Compound  Symmetry  System  Method  WF [eV]  experiment
GeOs₄Si₃(100) surface  P2₁  -  DFT (r2SCAN)  4.7  -
B₂MgSi(111) surface  P4₂/mmc  -  DFT (r2SCAN)  3.9  -
CoGa2Al2  P4mm  (100) surface, no spin  DFT (r2SCAN)  4.2  -
Rh5Cu  P4/mmm  (102) surface  DFT (r2SCAN)  5.0  -
ThCr2Si2-type LuIr2Si2  I4/mmm  (001) surface, another cut  DFT (r2SCAN)  2.9  -
dimolybdenum nitride(20-21) surface  P6₃/mmc  -  DFT (r2SCAN)  4.6  Mo2N (phase not stated): work function = 5.33 eV
D03 TaW₃(110) surface  -  -  r2SCAN+rVV10  4.9  -
Hf₂NZn(021) surface  Cmcm  -  DFT (r2SCAN)  3.9  -
SrCa2Ni3Ir3  C2/m  (001) surface  DFT (r2SCAN)  2.3  -
S₄Ti₃(0001) surface  P-3m1  -  r2SCAN+rVV10  5.5  -
LaO₅Sc₃(132) surface  Cmcm  -  DFT (r2SCAN)  2.6  -
TaMnCo2  Fm-3m  (211) surface  DFT (r2SCAN)  4.1  -